The (11-20) surface of Ti3AgS6 (R-3) (11.7 Å film) was studied in HSE06, where its density of states within about 0.2 eV of the Fermi level equals 0.276 states/eV per atom.
the (100) tetragonal ScHfIr<sub>2</sub> surface (I4/mmm) (film thickness 6.6 Å) was studied in GGA-PBEsol, where its density of states within about 0.2 eV of the Fermi level equals 0.603 states/eV per atom.
Within GGA-PBEsol, the (001) surface of Nb2MoGe6 (C222) (13.4 Å film) is found to have a density of states within about 0.2 eV of the Fermi level of 0.605 states/eV per atom.
A (100) film of YPdAs (about 14 Å thick (on the ordered crystal's own axes), with Lu for the outermost Y) was studied in r²SCAN, where its density of states within about 0.2 eV of the Fermi level equals 0.202 states/eV per atom.